DFT results

## clean Si(001)-2×1, with its top two layers of Ge, reaction BH3(g) → BH2* + H* (dissociative adsorption) at the two atoms of one dimer (bare Ge and bare Ge), 2.36 nm² cell
r2SCAN+rVV10 results
B-Ge distance at the transition state (a bond that the reaction forms): 2.02 Å
H-Ge distance at the transition state (a bond that the reaction forms): 1.58 Å
B-H distance at the transition state (a bond that the reaction breaks): 1.87 Å
lower bound on the transition state's imaginary frequency: 405 cm-1

## clean Si₀.₇₅Ge₀.₂₅(001)-(2×1) at the in-plane lattice constant of Si (−1.0% strain), reaction BH3(g) → BH2* + H* (dissociative adsorption) at the two atoms of one dimer (bare Ge and bare Ge), 2.36 nm² simulation cell
r2SCAN+rVV10 results
remark: one random arrangement of the alloy
B-Ge distance at the transition state (a bond that the reaction forms): 2.02 Å
H-Ge distance at the transition state (a bond that the reaction forms): 1.57 Å
B-H distance at the transition state (a bond that the reaction breaks): 1.91 Å
lower bound on the transition state's imaginary frequency: 371 cm-1